Calculated properties

When orthorhombic Ni3Ir in Pnma is calculated with DFT-r2SCAN, the N(EF) including spin-orbit coupling is 1.02 per eV per atom and the cohesion energy calculated with SO coupling is 5.02 eV per atom.

When MgScTiS4 in Imma is calculated with DFT-HSE06, the calculated energy band gap is 1.34 eV.

We ran DFT-HSE06 on NaCl·2H2O in P21/c and found that its calculated lowest direct bandgap is 6.66 eV and its calculated Eg (with SOC) is 6.62 eV.

When rhombohedral CsRb2UF6 in R3 is calculated with r2SCAN+U, the μ_0M_s is 0.14 T.

We ran r2SCAN shifted to the HSE06 gap on tetragonal ErBi2O4I in P4/mmm (remark: 4f levels left out) and found that its calculated E_onset − Eg is 0.55 eV, its energy at which direct absorption first reaches 10 per micrometre is 3.60 eV, its optical absorption coefficient for vertical transitions at a wavelength of 589 nm is 0.00 per μm and its ideal PCE at 0.5 μm absorber thickness (direct transitions only) is 5.9 %.

When triclinic MgCr2Sb2(PO4)4 in P-1 is calculated with r2SCAN+U, the bulk/shear modulus ratio is 2.03, the longitudinal sound velocity is 5.11 km s⁻¹, the S-wave velocity VS is 2.78 km s⁻¹, the Debye-averaged speed of sound is 3.11 km s⁻¹, the Debye characteristic temperature is 387 K and the κ_min is 1.0 W/(m K).

We ran DFT-r2SCAN on triclinic Cs2HgZn2H6 in P-1 and found that its V/N is 22.1 Å^3/atom.

We ran DFT-HSE06 on monoclinic Rb2N2F in C2/m and found that its calculated lowest direct bandgap is 1.64 eV.

When ScVF7 in Cmcm is calculated with r2SCAN+U, the elastic tensor component C11 is 152 GPa, the elastic tensor component C12 is 56.6 GPa, the elastic tensor component C13 is 111 GPa, the elastic tensor component C22 is 106 GPa, the elastic tensor component C23 is 49.9 GPa and the elastic tensor component C33 is 202 GPa.

When rhombohedral Rb4PbBr6 in R-3c is calculated with r2SCAN shifted to the HSE06 gap + SOC, the energy at which direct absorption first reaches 1 per micrometre is 3.91 eV, the calculated E_onset − Eg is 0.01 eV, the energy at which direct absorption first reaches 10 per micrometre is 3.94 eV, the optical absorption coefficient for vertical transitions at a wavelength of 589 nm is 0.00 per μm and the ideal PCE at 0.5 μm absorber thickness (direct transitions only) is 0.1 %.

When tetragonal LaCoRhSn2 in P4/nmm is calculated with DFT-r2SCAN, the modulus of rigidity (G) is 41.9 GPa, the modulus of elasticity in tension is 110 GPa, the Poisson's ratio is 0.31, the density ρ is 8.48 g/cm^3, the bulk modulus is 96.3 GPa and the universal anisotropy is 0.19.

When monoclinic Ni2Pd8Cu in C2/m is calculated with DFT-r2SCAN, the principal component of the electric field gradient at the nickel site is 2.90 ×10²¹ V/m², the asymmetry parameter of the electric field gradient at Ni is 0.75, the magnitude of the Ni quadrupole coupling constant is 11.4 MHz, the position of the highest-frequency peak in the nickel NQR spectrum is 6.19 MHz, the principal component of the electric field gradient at the copper site is -0.13 ×10²¹ V/m² and the asymmetry parameter of the electric field gradient at Cu is 0.67.